DFT results

Compound	Space group	Method	Shear modulus of a randomly oriented polycrystal [GPa]	Aggregate Young's modulus [GPa]	Isotropic Poisson ratio ν	c11 [GPa]	c12 [GPa]	c13 [GPa]	experiment
AlB2-type HfB2	P6/mmm	optB86b-vdW	243	555	0.141	600	70.1	132	shear modulus = 236 GPa (hexagonal, average shear modulus), Young's modulus = 480 GPa (hexagonal), Poisson's ratio = 0.12 (298 K)